face-centered cubic Ir, diffusion of iridium-site gold via iridium vacancies, path: the lowest for long-range travel by RPBE (remark: the same calculation in PBEsol missed its lab check) -> volume of migration, defined as +∂E_m/∂p 3.7 Å^3, rate of change of the diffusion barrier with equibiaxial tensile strain in the (111) plane, lowest value over orientations -153 meV/%, rate of change of the diffusion barrier with equibiaxial tensile strain in the (111) plane, highest value over orientations -75 meV/%, minimum strain derivative of the migration barrier over orientations, uniaxial stress along [100] (tensile strain positive) -177 meV/%, maximum strain derivative of the migration barrier over orientations, uniaxial stress along [100] (tensile strain positive) 48 meV/%
β-Ga2O3 (C2/m), Fe migration by the interstitial mechanism, path: the lowest for long-range travel along one line, charge +2 by r²SCAN (remark: a rival form or path lies close; not checked against measurements) -> volume of migration, defined as +∂E_m/∂p -3.7 Å^3
c-Si, interstitial cobalt diffusion, path: the lowest for long-range travel, charge 0 by DD-r²SCAN (remark: a rival form or path lies close; the same calculation in r2SCAN missed its lab check) -> volume of migration, defined as +∂E_m/∂p 4.6 Å^3, rate of change of the diffusion barrier with equibiaxial tensile strain in the (001) plane, lowest value over orientations -51 meV/%, rate of change of the diffusion barrier with equibiaxial tensile strain in the (001) plane, highest value over orientations -29 meV/%, minimum strain derivative of the migration barrier over orientations, uniaxial stress along [110] (tensile strain positive) -31 meV/%, maximum strain derivative of the migration barrier over orientations, uniaxial stress along [110] (tensile strain positive) -8 meV/%
zinc-blende GaAs (F-43m), La migration by the interstitial mechanism, path: the lowest for long-range travel, charge +3 by r²SCAN (remark: this method missed its lab check) -> volume of migration, defined as +∂E_m/∂p 3.5 Å^3, rate of change of the diffusion barrier with equibiaxial tensile strain in the (001) plane, lowest value over orientations -44 meV/%, rate of change of the diffusion barrier with equibiaxial tensile strain in the (001) plane, highest value over orientations 33 meV/%, minimum strain derivative of the migration barrier over orientations, uniaxial stress along [110] (tensile strain positive) -33 meV/%, maximum strain derivative of the migration barrier over orientations, uniaxial stress along [110] (tensile strain positive) 66 meV/%